First-principles data

L1₁-ordered CuPt, substitutional Ag on the Cu site, 6.25% Ag-doped / DFT-PBEsol / cell length a: 2.712 angstrom / c: 12.82 angstrom / average of the 12 shortest interatomic distances from the doping site: 2.723 angstrom / change in cell volume per atom: 1.066 %
hexagonal Be2BrN2Y (P-6m2, no. 187), neutral Y-site vacancy, 24-atom cell, chemical potentials of the pure elements / MACE-MPA-0 (machine-learned potential) / defect formation energy: 2.5 eV
TiW2 (Fmmm), (001) surface, 20.0 Å film / DFT (LDA) / electron work function: 5.3 eV
ZnTe (zinc telluride), (10-10) slab, with a thickness of about 11 Å / DFT-PBE / IP: 5.2 eV
orthorhombic CdO2Pd(110) surface (Pmna, no. 53), 7.0-Å-thick slab / DFT-r2SCAN / IP: 5.4 eV
orthorhombic BaTa2O6 (barium metatantalate) (Pbam, no. 55), (100) facet, 12.2-Å-thick slab / DFT (LDA) / IP: 6.2 eV
triclinic MgSi(010) surface (P-1, no. 2), 5.8-Å-thick slab / DFT-PBEsol / surface energy σ: 0.8 J m-2
tetragonal FeLaSi(100) surface (P4/nmm, no. 129), 12.1-Å-thick slab / DFT-r2SCAN (remark: doubtful: it includes the strain energy of another functional's geometry) / surface energy σ: 1.5 J m-2